Task: estimate the rev-vdW-DF2 result for the overall reaction WCl5(g) + (5/4) CH3OH(g) = W(s) + (5/4) CO(g) + 5 HCl(g) (remark: this method missed its lab check, putting depositions too far uphill).
Answer: reaction energy from total electronic energies 2.67 eV, ΔrG at 200 °C, pi = 1 bar for every gas -0.36 eV, ΔrG at 300 °C, pi = 1 bar for every gas -0.87 eV and ΔrG at 400 °C, pi = 1 bar for every gas -1.39 eV